With PBEsol, we obtain for a (110)-oriented Co1 Ga1 Ti2 surface (space group P4/mmm, tetragonal) (3.9 Å film) a workfunction of 4.0 eV.